Simulation summary

| formula | case | theory | remark | computed lattice-strain component of ΔEg upon doping [eV] |
|---|---|---|---|---|
| Si:Be (Fd-3m, 3.12 at.% substitutional, N_Be = 1.5×10²¹ cm⁻³) | neutral dopants arranged periodically, cell fixed to the undoped r2SCAN cell | r2SCAN | not checked against measurements | -0.017 |